Simulation summary

According to HSE06, Pt_i in ordered Ga0.75Al0.25P (space group P-43m) (chemically ordered alloy) (remark: a lower state may be missing; this method missed its lab check on levels) has a no-phonon line energy for electron trapping by the defect in charge state +1 of 1.80 eV, a lattice relaxation energy for electron capture by the +1 charge state of 0.28 eV, an average phonon energy ⟨ħω⟩ for electron trapping at a defect of charge +1 of 28 meV, a lower bound on the electron–phonon coupling strength (Huang–Rhys S) for electron capture at defect charge +1 of 10.0, a classical electron capture barrier for charge state +1 of 2.04 eV and a PL band maximum ħω_max for radiative capture of a CBM electron in charge state +1 of 1.52 eV.

According to DD-r2SCAN, the (B_Si–O_N) defect complex in Si2N2O (space group Cmc21) (minimum-energy configuration at every charge state) (remark: the supercell may bias an open shell's anisotropy; not checked against measurements) has a lowest principal value of the defect elastic dipole, q = +1, Fermi energy at the valence-band maximum (expansion positive) of -14.5 eV, an intermediate principal value of the force dipole tensor (elastic dipole, positive for dilation of the crystal) in the +1 charge state, EF at the valence band top of -8.9 eV and a highest elastic dipole principal value for the defect with charge +1, Fermi level at the top of the valence band (expansion positive) of 0.4 eV.